Q: What does r2SCAN ΔSCF on r2SCAN+rVV10 geometries give for a Mo atom (bonded to 6 F, and to O of the surface) of intact adsorbed MoF6 on pristine hexagonal La2O3(0001) (at a coverage of 0.83/nm²) (remark: not checked against measurements; partly dissociated, with a bond stretched by over 18%; at best metastable, as a reacted form is lower; a bond of the surface opens; a little less sure, as it converged slowly; less sure for a transition metal in a compound)?
A: The Mo 3d5/2 binding energy shift relative to Mo bonded to 6 F in gas-phase MoF6 is -5.35 eV and the final-state term of ΔBE(Mo 3d5/2) vs. gas-phase MoF6 (reference Mo bonded to 6 F) is -2.59 eV.